First-principles data

We ran r²SCAN ΔSCF on the Al(Ti)–Ga(Ti) pair in rutile TiO2 (charge -2, atom: O with 1 Ti at 1.85 Å, 1 Al at 1.89 Å and 1 Ga at 1.97 Å, 1.9 Å from the defect) (remark: such values missed their lab check) and found that its O 1s core-level shift relative to the perfect crystal is 0.01 eV, its initial-state contribution to the O 1s core-level shift relative to the perfect crystal is -0.35 eV and its final-state contribution to the O 1s core-level shift relative to the perfect crystal is 0.36 eV.

When an O atom (neighbours Ga at 1.82 Å (which has 5 O), Ga at 1.85 Å (4 O), In at 2.09 Å (6 O); 3.66 Å from the defect) at interstitial H (charge -1; as H on metal; nearest metals Ga at 1.5 Å, Ga at 1.9 Å, Ga at 2.8 Å, In at 3.0 Å and Ga at 3.1 Å) in amorphous In-Ga-O with In:Ga = 1:2 is calculated with HSE06 ΔSCF on r²SCAN geometries (remark: not checked against measurements; a learned potential made the glass; usually not the lowest form at this charge; without the cell's charged background, about 0.2 eV higher per unit of positive charge), the O 1s chemical shift in binding energy, referenced to the average of all O sites in the defect-free film is -0.24 eV.